DFT results

compound; system; theory; remark; (+3/+2) charge transition level above the VBM of β-Ga2O3 [eV]
O vacancy plus N close to the interface between amorphous SiO2 and β-phase Ga2O3(-201); depth 1.0 Å in β-Ga2O3 (from interface 1); HISS; "one site in one model; a metastable level in HSE06; the defect moves or rebonds away from this site; includes a wider rearrangement of the stack; the same calculation in HSE06 missed its lab check"; 2.85